Calculated properties

RbHgF3(100) on a GaBO3(10-14) substrate by r2SCAN+rVV10 with HSE06 band edges -> valence offset (film less substrate) 0.483 eV, conduction offset (film less substrate) -3.60 eV
ScAlO3(001) covered by TiSi2(010) [Cmcm] by r2SCAN+rVV10 with HSE06 band edges (remark: this method failed a lab check: a barrier's change between two metals on one substrate) -> electron barrier 2.93 eV, hole barrier 3.61 eV
MnAl(001) on a monoclinic Al2O3(100) substrate by r2SCAN+rVV10 (remark: this method failed a lab check: work of separation) -> work of separation 1.13 J/m²
Cu(111) on YVO4(100) (zircon structure) by r2SCAN+rVV10 (remark: this method failed a lab check: a work of adhesion's change between two substrates) -> work of separation 0.720 J/m², work of adhesion (at most twice the metal's surface energy) 0.716 J/m², contact angle 128 degrees
Nb(110) on a HfSiO4(110) substrate by r2SCAN+rVV10 -> shortest distance across 2.29 Å, interface dipole 0.518 eV
ZnWO4(110) on a Cs2SnCl6(110) substrate by r2SCAN+rVV10 with HSE06 band edges -> valence offset (film less substrate) -0.0693 eV, conduction offset (film less substrate) 0.359 eV
I-42d AgAlTe2(110) on F-43m GaSb(110) by r2SCAN+rVV10 -> work of separation 0.999 J/m², shortest distance across 2.65 Å, interface dipole 0.0470 eV
AlTaO4/GaN by r2SCAN with hybrid band edges (remark: a learned potential made the glass; this method failed a lab check: barrier for electrons) -> electron barrier 1.95 eV
Heusler GaTaCo2 by r2SCAN meta-GGA -> calculated band gap 0.00 eV
ZrS2/MoTeS van der Waals heterostructure by HSE06 with r2SCAN's spin-orbit shift -> calculated lower sheet's gap 1.49 eV, calculated upper sheet's gap 1.98 eV
Bi2Sr4O (I4mm, No. 107), start: r²SCAN by G0W0@r2SCAN -> least direct gap by G0W0 from r2SCAN 2.02 eV, excess of the least direct gap over the band gap by G0W0 from r2SCAN 0.10 eV
Sn2Mg5Sr(103) slab (Immm, No. 71) by r2SCAN meta-GGA -> surface energy 0.61 J/m2
Lu2WO6(001) covered by HfSi2(010), fit 3 by r2SCAN+rVV10 with HSE06 band edges (remark: this method failed a lab check: a barrier's change between two metals on one substrate) -> electron barrier 0.783 eV, hole barrier 3.96 eV
Pm-3n V3Ge(111) on P63/mmc Lu(0001), fit 2 by r2SCAN+rVV10 -> work of separation 3.46 J/m², shortest distance across 2.71 Å, contact potential 0.594 eV
Ni(001)/rock salt-type TaN(110) interface by r2SCAN+rVV10 -> spacing 1.94 Å
I41/amd YSi2(001) on Cmc21 ZrGeTe4(010) by r2SCAN+rVV10 with HSE06 band edges (remark: this method failed a lab check: a barrier's change between two metals on one substrate) -> electron barrier 0.574 eV, hole barrier 0.0646 eV
ZnGa2S4(100) on a Ta3N5(110) substrate by r2SCAN+rVV10 with HSE06 band edges -> valence offset (film less substrate) 0.189 eV, conduction offset (film less substrate) 1.53 eV
Fm-3m Na2Te(111) on F-43m GaSb(110), fit 3 by r2SCAN+rVV10 -> work of separation 0.230 J/m², shortest distance across 3.09 Å, interface dipole -0.641 eV
Al2Ga2La(116) slab (I4/mmm, No. 139) by r2SCAN meta-GGA -> surface energy 0.91 J/m2
TlLi3 (Fm-3m, No. 225) by r2SCAN meta-GGA -> bulk modulus 25 GPa
Ti4GeN3 (P63/mmc), (10-11) surface by r2SCAN meta-GGA -> surface energy 1.84 J/m2
W(110)–monolayer GeS interface by r2SCAN+rVV10 with HSE06 band edges (remark: the sheet didn't stay whole; this method failed a lab check: a barrier's change between two contacts, against spectra) -> electron barrier 1.02 eV, hole barrier 1.38 eV
CuAl(10-1) on a TiSi2(010) [Fddd] substrate, fit 2 by r2SCAN+rVV10 -> work of separation 2.92 J/m², shortest distance across 2.31 Å, contact potential 0.210 eV
PdSe(110) on a TmN(100) substrate by r2SCAN+rVV10 with HSE06 band edges (remark: 4f levels left out) -> valence offset (film less substrate) -0.393 eV, conduction offset (film less substrate) -0.420 eV